{"formula": "trigonal HfNbWC3", "sg": "P3m1", "case": "Hf-site Ti, substituted fraction x = 1/4", "xc": "HSE06", "D(E) averaged from about 0.4 eV below to about 0.4 eV above E_F [states/eV per atom]": 0.229}
{"formula": "tetragonal La2AgCu3As4", "sg": "P-4m2", "case": "neutral Cu vacancy (4-fold site), 30-atom simulation cell", "xc": "HSE06", "D(E) averaged from about 0.4 eV below to about 0.4 eV above E_F [states/eV per atom]": 0.137}
{"formula": "tetragonal Sr4PtAg", "sg": "P4/mmm", "case": "neutral Pt self-interstitial, 24-atom simulation cell", "xc": "r²SCAN", "D(E) averaged from about 0.4 eV below to about 0.4 eV above E_F [states/eV per atom]": 0.572}
{"formula": "YRh2Zn3", "sg": "P6/mmm", "xc": "LDA", "D(E) averaged from about 0.4 eV below to about 0.4 eV above E_F [states/eV per atom]": 0.648}
{"formula": "hexagonal Pt3B", "sg": "P6_322", "case": "B-site C, substituted fraction x = 1/6", "xc": "SCAN", "D(E) averaged from about 0.4 eV below to about 0.4 eV above E_F [states/eV per atom]": 0.422}
{"formula": "SnSi5C4Ge2", "sg": "Pmm2", "case": "As substituting for C (site 1 of 4), 1 in 16", "xc": "HSE06", "D(E) averaged from about 0.4 eV below to about 0.4 eV above E_F [states/eV per atom]": 0.078}
{"formula": "monoclinic Co17NiP9", "sg": "Cm", "xc": "LDA", "D(E) averaged from about 0.4 eV below to about 0.4 eV above E_F [states/eV per atom]": 1.032, "spin polarization ratio near the Fermi energy [%]": -37.27, "maximum site-projected spin moment [Bohr magnetons]": 0.817}
{"formula": "CsCl-type VRu", "case": "vanadium-site Cu, x_Cu = 6.25%", "xc": "PBEsol", "D(E) averaged from about 0.4 eV below to about 0.4 eV above E_F [states/eV per atom]": 1.281}
{"formula": "tetragonal BaIrNiSi2", "sg": "I-4m2", "case": "Ni-site Co, substituted fraction x = 1/5", "xc": "HSE06", "D(E) averaged from about 0.4 eV below to about 0.4 eV above E_F [states/eV per atom]": 0.329}
{"formula": "Co5NiGe2Si4", "sg": "Pmm2", "xc": "PBEsol", "D(E) averaged from about 0.4 eV below to about 0.4 eV above E_F [states/eV per atom]": 0.607, "spin polarization ratio near the Fermi energy [%]": -8.94, "maximum site-projected spin moment [Bohr magnetons]": 0.440}
{"formula": "rhombohedral CaLaTi2O6", "sg": "R32", "xc": "HSE06", "D(E) averaged from about 0.4 eV below to about 0.4 eV above E_F [states/eV per atom]": 0.235}
{"formula": "triclinic CaMg2Cu2", "sg": "P-1", "xc": "HSE12s", "D(E) averaged from about 0.4 eV below to about 0.4 eV above E_F [states/eV per atom]": 0.410}